First-principles data

amorphous InGaZnO4 of low density (4.75 g/cm³), In atom (bonded to 5 O; 3.87 Å from the defect) at interstitial H (charge +1; as a hydroxyl; nearest metals Zn at 2.4 Å, Ga at 2.5 Å, Zn at 2.7 Å, Zn at 3.3 Å and Zn at 3.3 Å) | LAK on r2SCAN geometries (remark: such values missed their lab check, which had only other elements; a learned potential made the glass; includes a lasting rearrangement of the glass) | ¹¹⁵In nuclear quadrupole coupling constant (C_Q): -198 MHz